Calculated properties

r²SCAN+rVV10 gives the band of the antisymmetric C-H stretch of CH3 bonded to Al (4 modes per cell) at the reacting site after the step Hf-O-H* + AlMe3 → Hf-O-AlMe2* + CH4 (earlier: HfCl4 binds at O-H and loses Cl as HCl, then H2O replaces the grafted group's Cl with OH, releasing HCl (three times)) on α-cristobalite SiO2(101) with 4.9 single silanols per nm² (1.6 nm² cell) (remark: such values missed their lab check in r2SCAN+rVV10; the product may have lower forms) a lower end of the band's harmonic frequency range of 3064 1/cm and a harmonic wavenumber of the highest mode in the band of 3076 1/cm.
r²SCAN+rVV10 gives the band of the umbrella of CH3 bonded to O (mixed with the antisymmetric deformation of CH3 bonded to O; 2 modes per cell) at the reacting site after the step O-H* + SiPh(OMe)3 → O-SiPh(OMe)2* + MeOH on hydroxylated alpha-Al$_{2}$O$_{3}$ (0001) carrying 15.3 × 10¹⁴ bridging OH/cm² (supercell cross-section 1.4 nm²) (remark: such values missed their lab check in r2SCAN+rVV10; the product may have lower forms) a lower end of the band's harmonic frequency range of 1467 1/cm and a harmonic wavenumber of the highest mode in the band of 1473 1/cm.
r²SCAN+rVV10 predicts that the band of the bend of NH bonded to two Si (mixed with the rock of CH3 bonded to N; 2 modes per cell) at the reacting site after the step N-H* + Hf(NMe2)4 → N-Hf(NMe2)3* + HNMe2 on (10-10)-oriented β-Si$_{3}$N$_{4}$ with 4.5 NH$_{2}$ and 4.5 NH surface species per nm² (supercell cross-section 1.3 nm²) (remark: such values missed their lab check in r2SCAN+rVV10; the product may have lower forms) has a lower end of the band's harmonic frequency range of 1142 1/cm and a harmonic wavenumber of the highest mode in the band of 1159 1/cm.